First-principles data

- individual Ti adatom on Rh(111) at +1.5% (tensile) in-plane biaxial strain: PBEsol distance to the closest Rh atom at the energetically most favorable site 2.29 angstrom, adatom z coordinate at its ground-state site, with the clean surface's topmost atom at z = 0 1.63 angstrom, Bader charge in the ground-state adsorption site 1.15 e, magnitude of the adatom's Hirshfeld magnetic moment (spin only) at the lowest-energy site 0.00 Bohr magnetons, ΔE(hcp − fcc) -0.257 eV